In (101) on a TaN (001) (rock salt type) substrate | r2SCAN+rVV10 | wetting angle θ 0 ° | film–substrate separation 2.72 angstrom
Ag (001) on a BN (0001) (layered boron nitride type) substrate | r2SCAN+rVV10 (remark: this method failed its lab check) | wetting angle θ 134 °
Pt (111) on a γ-LiAlO2-type LiAlO2 (100) substrate | r2SCAN+rVV10 (remark: this method failed a lab check: a work of adhesion's change between two substrates) | wetting angle θ 130 °